Calculated properties

We ran r2SCAN on a neutral missing fluorine atom in WBa2O3F4 in Cc, no. 9 (under F-rich growth conditions, 4a site at x = 0.0, y = 0.15, z = 0.38) and found that its formation energy of the unrelaxed defect is 5.93 eV and its change in total magnetization is 1 μB.

We ran r2SCAN on a neutral B vacancy in BaBiO(BO3) in Pnma (B-rich) and found that its formation energy of the unrelaxed defect is 10.86 eV and its change in total magnetization is 1 μB.

We ran r2SCAN on a neutral missing oxygen atom in ordered Hf0.5Ti0.5O2 in P-1, no. 2 (under O-rich conditions, 2i site with fractional coordinates 0.29, 0.04, 0.38) and found that its formation energy of the unrelaxed defect is 5.92 eV and its change in total magnetization is 0.0 μB.

We ran r2SCAN on a neutral missing carbon atom in Al4HfC4 in P-3m1, no. 164 (under C-rich growth conditions, lattice site 2d (1/3, 2/3, 0.63)) and found that its formation energy of the unrelaxed defect is 1.88 eV.

We ran r2SCAN on a neutral missing sulfur atom in V4Cu3S8 in Cm, no. 8 (under S-rich growth conditions, 2a site at x = 0.09, y = 0, z = 0.79) and found that its formation energy of the unrelaxed defect is 2.94 eV and its change in total magnetization is 2 μB.

When a neutral missing oxygen atom in orthorhombic BaCO3 in Pnma, no. 62 (Wyckoff 8d, x = 0.08, y = 0.04, z = 0.82, oxygen-rich growth) is calculated with r2SCAN, the formation energy of the unrelaxed defect is 5.02 eV and the change in total magnetization is 0.0 μB.

When a neutral missing oxygen atom in In2TeO6 in P321, no. 150 (6g (0.09, 0.21, 0.22), oxygen-rich growth) is calculated with r2SCAN, the formation energy of the unrelaxed defect is 3.86 eV and the change in total magnetization is 0.0 μB.

When a neutral missing sulfur atom in PtS in P42/mmc, no. 131 (S-rich) is calculated with r2SCAN, the formation energy of the unrelaxed defect is 4.10 eV and the change in total magnetization is 0.0 μB.

We ran r2SCAN on a neutral missing nickel atom in Ni2TiMg3 in Fd-3m, no. 227 (Ni-rich) and found that its formation energy of the unrelaxed defect is 2.07 eV and its change in total magnetization is 0.0 μB.

We ran r2SCAN on a neutral missing indium atom in In3S4 in Fd-3m, no. 227 (under In-rich growth conditions, 8a site at x = 0.12, y = 0.12, z = 0.12) (remark: Another defect let the crystal relax to a form that is 10 meV per atom lower, so the crystal may be unstable, though in a metal so small a gain may come from the sampling of k-points) and found that its formation energy of the unrelaxed defect is -0.46 eV.

We ran r2SCAN on a neutral missing yttrium atom in Al8Cu4Y in I4/mmm, no. 139 (Y-rich) and found that its formation energy of the unrelaxed defect is 2.79 eV and its change in total magnetization is 0.0 μB.

When a neutral missing magnesium atom in normal spinel SnMg2O4 in Fd-3m, no. 227 (Mg-rich) is calculated with r2SCAN, the formation energy of the unrelaxed defect is 10.75 eV and the change in total magnetization is 2 μB.

We ran r2SCAN on a neutral Zn vacancy in La3Pd4Zn4 in Immm (Zn-rich) and found that its formation energy of the unrelaxed defect is 1.35 eV and its change in total magnetization is 0.0 μB.

When a neutral missing scandium atom in Bi3Sc5 in Pnma, no. 62 (Wyckoff position 4c at (0.23, 0.25, 0.32), Sc-rich limit) is calculated with r2SCAN, the formation energy of the unrelaxed defect is 1.11 eV and the change in total magnetization is 0.0 μB.

We ran r2SCAN on a neutral Si vacancy in CaRh2Si2 in I4/mmm (Si-rich) and found that its formation energy of the unrelaxed defect is 3.53 eV and its change in total magnetization is 0.0 μB.

We ran r2SCAN on a neutral missing thorium atom in Pb4Au3Th3 in I-43d, no. 220 (Th-rich) and found that its formation energy of the unrelaxed defect is 3.95 eV.

When a neutral missing oxygen atom in K2Mn2C12O12·2H2O in P21/c, no. 14 (lattice site 4e, (x, y, z) = (0.39, 0.17, 0.56), at the O-rich chemical potential) is calculated with r2SCAN+rVV10, the formation energy of the unrelaxed defect is 6.50 eV and the change in total magnetization is 0.0 μB.

We ran r2SCAN on a neutral P vacancy in LiPbP3O9 in P-1 (site 2i at 0.27 0.84 0.44, P-rich) and found that its formation energy of the unrelaxed defect is 15.72 eV and its change in total magnetization is 1 μB.

We ran r2SCAN on a neutral Co vacancy in TmCoGa5 in P4/mmm (Co-rich) and found that its formation energy of the unrelaxed defect is 1.69 eV and its change in total magnetic moment excluding 4f moments is 0.0 μB.

When a neutral missing palladium atom in Heusler SnHfPd2 (Pd-rich) is calculated with r2SCAN, the formation energy of the unrelaxed defect is 1.23 eV and the change in total magnetization is 0.0 μB.

When a neutral missing titanium atom in rock-salt TiN in Fm-3m, no. 225 (Ti-rich) is calculated with r2SCAN, the formation energy of the unrelaxed defect is 3.93 eV and the change in total magnetization is 0.0 μB.

We ran r2SCAN on a neutral Y vacancy in Y2(CN2)3 in C2/m (Y-rich) and found that its formation energy of the unrelaxed defect is 12.69 eV.

We ran r2SCAN on a neutral O vacancy in SnGeO4 in Cmmm (site 4h at 0.21 0 0.5, O-rich) and found that its formation energy of the unrelaxed defect is 4.62 eV and its change in total magnetization is 0.0 μB.

We ran r2SCAN on a neutral missing tin atom in Sn2RhNiSr in P4/nmm, no. 129 (2b site (0.75, 0.25, 0.5), under Sn-rich conditions) and found that its formation energy of the unrelaxed defect is 2.28 eV and its change in total magnetization is 0.0 μB.

When a neutral missing tin atom in SnZnNi in F-43m, no. 216 (Sn-rich) is calculated with r2SCAN, the formation energy of the unrelaxed defect is 2.83 eV and the change in total magnetization is 0.0 μB.

When a neutral missing antimony atom in ordered Ga0.8Al0.2Sb in R3m, no. 160 (under Sb-rich growth conditions, 3a site at x = 0, y = 0, z = 0.65) is calculated with r2SCAN+rVV10 (remark: ends as Ga on Sb's site beside a vacancy of Ga), the formation energy of the unrelaxed defect is 3.97 eV.

We ran r2SCAN on a neutral missing rhodium atom in RhMo3B3 in Cmcm, no. 63 (Rh-rich) and found that its formation energy of the unrelaxed defect is 2.20 eV and its change in total magnetization is 0.0 μB.

When a neutral Sc vacancy in Sc2Rh5SiB2 in P4/mbm (Sc-rich) is calculated with r2SCAN, the formation energy of the unrelaxed defect is 3.78 eV and the change in total magnetization is 0.0 μB.

When a neutral missing oxygen atom in Ca10O26P6 in P-3, no. 147 (Wyckoff position 2c at (0, 0, 0.11), O-rich limit) is calculated with r2SCAN, the formation energy of the unrelaxed defect is 1.93 eV and the change in total magnetization is 0.0 μB.

When a neutral missing nickel atom in CaCu5-type Ni5La in P6/mmm, no. 191 (2c site (1/3, 2/3, 0), Ni-rich conditions) is calculated with r2SCAN, the formation energy of the unrelaxed defect is 0.99 eV and the change in total magnetization is -0.5 μB.

When a neutral missing manganese atom in MnVTa in Cmcm, no. 63 (Mn-rich) is calculated with r2SCAN, the formation energy of the unrelaxed defect is 2.43 eV and the change in total magnetization is 0.0 μB.

We ran r2SCAN on a neutral Zr vacancy in ZrNi4Sn in F-43m (Zr-rich) and found that its formation energy of the unrelaxed defect is 3.62 eV and its change in total magnetization is -4.4 μB.